First-principles data

Na2NiH4 (space group I4/mmm) by DFT (LDA) -> density of states within about 0.4 eV of the Fermi energy 0.156 states/eV per atom
TaMoN (space group P4/nmm), (1 1 0) facet, 4.3 Å thick film by DFT-r2SCAN -> average nearest-neighbor distance 2.155 Å, z<sub>max</sub> − z<sub>min</sub> of the slab's atomic positions 2.317 Å, smallest interatomic separation 2.131 Å
SrLa<sub>2</sub> (space group I4/mmm) by DFT-PBEsol -> bulk modulus B 21 GPa
HfGaS (space group P4/nmm) by r2SCAN+D3(BJ)-ATM -> density of states within about 0.4 eV of the Fermi energy 0.329 states/eV per atom
La2Ni2SbP (space group P-6m2), neutral P vacancy, 24-atom cell, from the pure elements by DFT-r2SCAN -> formation energy E<sub>f</sub> 4.2 eV
Nb<sub>2</sub>VRu<sub>6</sub>Zn<sub>3</sub> (space group Immm) by DFT-r2SCAN -> density of states within about 0.4 eV of the Fermi energy 0.777 states/eV per atom, shear modulus (VRH average) 89.41 GPa, Young's modulus (Voigt–Reuss–Hill average) 238.6 GPa, E<sub>mix</sub> (ref. NbRu<sub>2</sub>Zn and VRu<sub>2</sub>Zn, both Fm-3m) 3.600 meV per atom, Hill-averaged Poisson ratio 0.334, longitudinal acoustic velocity (polycrystalline average) 5.928 km/s
zinc telluride (space group P6<sub>4</sub>22), Pb<sub>Zn</sub>, 1 in every 12 substituted by DFT-HSE06 (remark: doubtful: it includes the strain energy of another functional's geometry) -> substitution energy 1.0 eV
Au<sub>4</sub>Ag<sub>7</sub>Sb (space group C2/m) by DFT-PBEsol -> lowest optical phonon frequency at Γ (imaginary shown as negative) 40.80 1/cm
Ca<sub>2</sub>Ir<sub>2</sub>In (space group P4/mbm), (1 0 0) facet, 10.3 Å thick film by r2SCAN+SOC (remark: doubtful: it includes the strain energy of another functional's geometry) -> surface energy per unit area 1.1 J m-2
niobium monoxide (space group Pm-3m), W<sub>Nb</sub>, 4.17% W substitution by DFT (LDA) -> density of states within about 0.4 eV of the Fermi energy 0.460 states/eV per atom
Al (space group Fm-3m), (001) surface, 6.0 Å film by rSCAN -> density of states within about 0.2 eV of the Fermi energy 0.410 states/eV per atom
FeCoPI (space group Pmm2), sheet, 1 layer by DFT (LDA) (remark: doubtful) -> work function 3.3 eV
Ti<sub>2</sub>Ni (space group Fd-3m), Ag<sub>Ti</sub> (6-fold site), 1 in every 16 substituted by optB88-vdW -> density of states within about 0.4 eV of the Fermi energy 1.478 states/eV per atom
Ag4Hg3Sn2Se9 (space group P1), Au substituting for Hg (site 1 of 3), 1 in 6 by vdW-DF-C09 (remark: doubtful: it includes the strain energy of another functional's geometry) -> substitution energy 1.4 eV
Li<sub>4</sub>MgZnCd<sub>2</sub>As<sub>4</sub> (space group I-42m) by HSEsol -> electron effective mass m* 0.10 m_0
Sc<sub>4</sub>PtNi<sub>2</sub>Au (space group R-3m), (10-10) facet, 6.6 Å thick film by DFT-HSE06 -> density of states within about 0.2 eV of the Fermi energy 0.512 states/eV per atom